First-principles data

Q: What does GGA-PBEsol give for MnCuFe2Pt2Ni6 in I4mm?
A: The alloy formation enthalpy from the P4mm parent compounds MnFePtNi3 and CuFePtNi3 is -26.03 meV/atom, the Hill-averaged Poisson ratio is 0.311, the polycrystalline longitudinal sound velocity is 5.385 km s⁻¹, the polycrystalline transverse sound velocity is 2.818 km s⁻¹ and the Debye temperature from elastic constants is 413.6 K.